Computed values

According to HSE06 on r2SCAN geometries, a Ga atom (bonded to 5 O; 3.66 Å from the defect) at an O vacancy (charge +2; the missing O was bonded to 2 In and 2 Ga; nearest metals In at 2.1 Å, Ga at 2.4 Å, Ga at 2.5 Å, In at 2.5 Å and Ga at 3.6 Å) in amorphous In-Ga oxide (In:Ga = 1:2) (remark: such values missed their lab check; a learned potential made the glass) has a gallium-71 quadrupolar coupling C_Q of 13.6 MHz.